First-principles data

| Formula | Symmetry | Case | Functional | Remark | Formation energy [eV] |
|---|---|---|---|---|---|
| HfNbCSn | P-3m1 | neutral C vacancy (next to 6 Hf), 32-atom cell, from the pure elements | hybrid DFT (HSE06) | doubtful: it includes the strain energy of another functional's geometry | 3.48 |